Relaxed structures from a DFT study of the gas-phase protolysis Ti(N(CH3)2)3Cp + HI → Ti(N(CH3)2)2CpI + HN(CH3)2

They can include metastable forms and fragments. Learned potentials proposed many of the starting structures.

A free molecule (9 C, 17 H, 1 I, 2 N and 1 Ti atoms, singlet), relaxed in ωB97X-D3(BJ):
30
pbc="F F F"
Ti 0.492 0.157 0.371
C -0.145 -0.689 -2.429
H -0.701 0.03 -3.064
H -0.88 -1.307 -1.897
H 0.441 -1.341 -3.104
N 0.717 -0.003 -1.491
C 1.681 0.858 -2.149
H 1.189 1.637 -2.764
H 2.339 0.266 -2.812
H 2.333 1.35 -1.413
C -1.806 -1.634 1.484
H -2.367 -0.728 1.741
H -2.462 -2.273 0.863
H -1.596 -2.187 2.419
N -0.583 -1.321 0.778
C 0.094 -2.545 0.346
H -0.573 -3.153 -0.292
H 1.002 -2.316 -0.229
H 0.401 -3.152 1.217
C 0.727 2.465 0.734
H 1.637 2.954 0.387
C -0.452 2.258 -0.016
H -0.621 2.562 -1.048
C -1.354 1.52 0.792
H -2.341 1.176 0.486
C -0.742 1.317 2.062
H -1.166 0.773 2.904
C 0.541 1.892 2.023
H 1.282 1.865 2.819
I 2.914 -0.431 1.281

An intermediate (11 C, 24 H, 1 I, 3 N and 1 Ti atoms, singlet), relaxed in ωB97X-D3(BJ):
40
pbc="F F F"
Ti -0.211 0.322 -0.155
C -2.86 -1.256 0.281
H -3.362 -0.296 0.437
H -3.389 -1.793 -0.529
H -2.979 -1.855 1.204
N -1.459 -1.085 -0.044
C -0.833 -2.391 -0.252
H -1.36 -2.956 -1.044
H -0.865 -2.999 0.67
H 0.216 -2.287 -0.559
C 0.403 -0.732 -2.88
H -0.554 -1.251 -2.729
H 1.156 -1.471 -3.211
H 0.27 -0.004 -3.703
N 0.825 -0.071 -1.662
C 2.046 0.708 -1.827
H 2.878 0.052 -2.141
H 1.925 1.497 -2.594
H 2.354 1.189 -0.883
C 2.127 -1.187 1.212
H 2.839 -1.215 2.052
H 2.679 -0.919 0.305
H 1.671 -2.178 1.088
N 1.086 -0.173 1.479
C 0.368 -0.487 2.728
H 1.077 -0.566 3.567
H -0.356 0.305 2.955
H -0.174 -1.437 2.616
C -0.533 2.319 1.094
H -0.025 2.475 2.046
C -1.808 1.755 0.869
H -2.486 1.382 1.636
C -2.03 1.729 -0.535
H -2.91 1.338 -1.045
C -0.897 2.303 -1.17
H -0.754 2.414 -2.245
C 0.029 2.659 -0.164
H 1.028 3.077 -0.291
I 3.235 2.379 1.775
H 1.633 0.707 1.645
